1. rhombohedral KLaTeS in R3m: r2SCAN+rVV10 band center ε_5s − E_VBM of occupied Te states -9.50 eV, number of electrons in occupied 5p states per Te atom 4.8, band center ε_5p − E_VBM of occupied Te states -1.06 eV, number of electrons in occupied 3p states per S atom 4.9, band center ε_3p − E_VBM of occupied S states -2.08 eV
2. cubic PtAsS in P2₁3: r2SCAN meta-GGA interband contribution to ε_2 at 0.5 eV 81, interband contribution to ε_2 at 0.75 eV 33, interband contribution to ε_2 at 1 eV 16, interband contribution to ε_2 at 1.25 eV 14, interband contribution to ε_2 at 1.5 eV 11, interband contribution to ε_2 at 2 eV 6.5
3. KCr3O8 in C2/m: r2SCAN+U avg. Bader charge (K) 0.91 e, avg. Bader charge (Cr) 2.14 e, avg. Bader charge (O) -0.92 e
4. monoclinic Mn-Ir-Pt compound MnIrPt₆ in C2/m: r2SCAN meta-GGA atomic volume 15.0 Å3/atom